Within r2SCAN meta-GGA, Ga2Pd9Sc (space group P4/mmm) (remark: metallic, and in good metals electrons carry most of the heat) is found to have a B/G of 3.41, a compressional wave velocity of 4.74 km s⁻¹, a shear-wave speed c_s of 2.18 km s⁻¹, a mean acoustic wave velocity of 2.45 km s⁻¹, a Debye characteristic temperature of 296 K and a glass limit of κ_lat of 0.83 W m-1 K-1. Within r2SCAN+U shifted to the HSE06 gap, BaMn2V2O8 (space group I41/acd) is found to have a refractive index extrapolated to infinite wavelength of 2.13, an ion-clamped dielectric constant of 4.53, a refractive index at 589 nm of 2.22, a long-wavelength birefringence of 0.033, a birefringence at 589 nm of 0.034 and an Abbe number of 15. Within r2SCAN+rVV10 shifted to the HSE06 gap, PuTl2CsI6 (space group P1) is found to have a refractive index extrapolated to infinite wavelength of 1.95, an ion-clamped dielectric constant of 3.80, a refractive index at 589 nm of 2.02, a long-wavelength birefringence of 0.010, a birefringence at 589 nm of 0.013 and a direct absorption onset at α = 1 μm⁻¹ of 3.05 eV. Within r2SCAN meta-GGA, Pd3Ca2Sb4 (space group I4/mmm) is found to have a CIELAB lightness L* of 77, a CIELAB a* of 3, a CIELAB yellow-blue coordinate b* of 19 and a C* of 20. Rh6MnV (space group P4/mmm) was studied in r2SCAN meta-GGA, where its shear modulus equals 139 GPa, its Young modulus equals 351 GPa, its Poisson's ratio (μ) equals 0.26, its density equals 11 g/cc, its hydrostatic bulk modulus equals 245 GPa and its A_U equals 0.47. Within r2SCAN+rVV10, YCaRbCl6 (space group P-31c) is found to have an electron effective mass in the ab plane of 5.4 m_e and an electron effective mass m_e* along the c direction of 20 m_e. Within r2SCAN meta-GGA, PdNiCaSi2 (space group I-4m2) is found to have a wavelength at the reflectance minimum of 470 nm and a dip reflectance of 40 %. Within r2SCAN meta-GGA, Pt2La3Ge4 (space group C2/m) is found to have an elastic stiffness C44 of 45.5 GPa, an elastic stiffness C55 of 54.7 GPa, an elastic stiffness C66 of 42.3 GPa, an elastic stiffness C15 of -18.8 GPa, an elastic stiffness C25 of -15.6 GPa and an elastic stiffness C35 of -20.6 GPa. Ba2AgAuZn (space group P21/m) was studied in r2SCAN meta-GGA, where its unscreened intraband plasma energy equals 2.46 eV, its minimum unscreened plasma energy over polarizations equals 1.91 eV, its energy of the lowest-lying plasmon equals 7.40 eV, its plasmonic FOM (−Re ε/Im ε) at 633 nm equals 0.69, its solar absorptivity of the opaque material equals 39 % and its T_vis of a 10 nm film equals 43 %. Within r2SCAN meta-GGA, Zn2MgSr3 (space group P4/mmm) is found to have an incompressibility of 25 GPa. Ba2AgSb (space group Fm-3m) was studied in r2SCAN+rVV10, where its B/G equals 1.68, its compressional wave velocity equals 3.16 km s⁻¹, its shear-wave speed c_s equals 1.82 km s⁻¹, its mean acoustic wave velocity equals 2.02 km s⁻¹, its Debye characteristic temperature equals 183 K and its glass limit of κ_lat equals 0.35 W m-1 K-1. Within r2SCAN + spin-orbit coupling, MnAgCsBr4 (space group P21/m) is found to have a magnetic anisotropy energy density of 0.051 MJ/m³ and a magneto-crystalline anisotropy energy E_MCA of 0.071 meV per magnetic atom. Within r2SCAN meta-GGA, FeMnAs4 (space group P2/m) is found to have a per-atom electron population of the occupied As(4p) states of 3.5 and an occupied As 4p band center relative to the Fermi level of -3.63 eV. Within r2SCAN meta-GGA, CrKSe2 (space group R-3m) is found to have an effective DOS N_v (T = 300 K) of 7.7e+19 cm^-3, a splitting between the top valence band and the next same-spin band of 0.00 eV and a ΔE to VB top of opposite spin of 0.12 eV. AgCl4F (space group C2/c) was studied in r2SCAN+rVV10, where its hole effective mass along a direction 10° from [10−1] equals 1.7 m_e, its effective hole mass along a direction tilted 23° from the normal to the a–b plane equals 5.2 m_e and its effective hole mass parallel to b equals 5.7 m_e. Ga3Sr2Si (space group P-6m2) was studied in r2SCAN meta-GGA, where its ρλ product along the least favorable axis equals 92.5 ×10⁻¹⁶ Ω m². Within r2SCAN meta-GGA, IrNi3Co3 (space group P63/m) is found to have a per-atom electron population of the occupied Co(3d) states of 7.7, an occupied Co 3d band center relative to the Fermi level of -2.92 eV, a per-atom electron population of the occupied Ni(3d) states of 8.8, an occupied Ni 3d band center relative to the Fermi level of -2.42 eV, a per-atom electron population of the occupied Ir(5d) states of 8.1 and an occupied Ir 5d band center relative to the Fermi level of -3.66 eV. ScTlGeSe3 (space group P21/m) was studied in r2SCAN+rVV10 shifted to the HSE06 gap, where its refractive index extrapolated to infinite wavelength equals 3.10, its ion-clamped dielectric constant equals 9.63, its refractive index at 589 nm equals 3.56, its long-wavelength birefringence equals 0.361, its birefringence at 589 nm equals 0.602 and its direct absorption onset at α = 1 μm⁻¹ equals 1.67 eV. Within r2SCAN meta-GGA, Tl2Cu5Cm3S8 (space group Cm) is found to have a ΔE_f of -1.1 eV per atom. Within r2SCAN+rVV10, GaLa2Se (space group Cmcm) is found to have an unscreened intraband plasma energy of 2.59 eV, a minimum unscreened plasma energy over polarizations of 1.79 eV, an energy of the lowest-lying plasmon of 11.76 eV, a solar absorptivity of the opaque material of 53 %, a T_vis of a 10 nm film of 40 % and a bandwidth of hyperbolic dispersion of 0.00 eV. Al2Fe5V (space group I4/mmm) was studied in r2SCAN meta-GGA, where its modulus of the aluminum nuclear quadrupole coupling e²Qq/h equals 4.50 MHz and its highest NQR transition frequency for Al equals 1.35 MHz. Within r2SCAN meta-GGA, Co4ScP2 (space group P42/mnm) is found to have an ε″ (interband, 0.5 eV) of 51, an ε″ (interband, 0.75 eV) of 47, an ε″ (interband, 1 eV) of 43, an ε″ (interband, 1.25 eV) of 43, an ε″ (interband, 1.5 eV) of 32 and an ε″ (interband, 2 eV) of 20. Ni3FeP4O16 (space group Pm) was studied in r2SCAN+U, where its shear modulus equals 55.9 GPa, its Young modulus equals 130 GPa, its Poisson's ratio (μ) equals 0.16, its density equals 3.93 g/cc, its hydrostatic bulk modulus equals 64.4 GPa and its A_U equals 0.25. Within HSE06 hybrid DFT, Ti4GaS8 (space group F-43m) is found to have an electron DOS mass m_de of 1.2 m_e, a N_c at 300 K of 3.4e+19 cm^-3, an effective mass of a hole (m*_h) of 2.1 m_e, a m*_DOS,h of 2.0 m_e and an effective DOS N_v (T = 300 K) of 7e+19 cm^-3.